{"compound": "B4 Ca2 Co2 Rh3", "space_group": "Fmmm", "method": "r²SCAN", "average volume per atom [Å^3/atom]": 12.6}
{"compound": "rock-salt CaO", "space_group": "Fm-3m", "method": "derived from the RPA on formation and cohesion (on r2SCAN's orbitals)", "random-phase approximation (RPA) formation energy E_f normalized per O atom [eV]": -6.47}
{"compound": "Ti2VO4", "space_group": "Fdd2", "system": "(311) surface", "method": "r²SCAN", "surface energy γ [J m⁻²]": 1.46}
{"compound": "ordered GaSb0.5P0.5", "space_group": "I-42d", "method": "r²SCAN", "bulk modulus B [GPa]": 68}
{"compound": "La1 Mn1 Rh1 Si2 (116) surface", "space_group": "I-4m2", "method": "r²SCAN", "work function [eV]": 3.56}
{"compound": "Al2 Sc1 Zr9 (113) surface", "space_group": "P4/mmm", "method": "r²SCAN", "surface energy γ [J m⁻²]": 1.67}
{"compound": "Ga2 Ge1 N4 Zn1", "space_group": "I-42m", "method": "r²SCAN", "average volume per atom [Å^3/atom]": 11.3}
{"compound": "Al1 N1 Ti3", "space_group": "Pm-3m", "method": "PBEsol+DMFT at 600 K with a fixed double counting, paramagnetic", "energy gap from paramagnetic DMFT [eV]": 0.0, "DMFT mass renormalization": 1.23, "electronic specific heat coefficient γ per formula unit from dynamical mean-field theory [mJ/(mol K²)]": 11.9, "largest instantaneous local magnetic moment along one axis from DMFT [μB]": 1.61, "largest long-time local moment (z component, paramagnetic DMFT) [μB]": 0.18}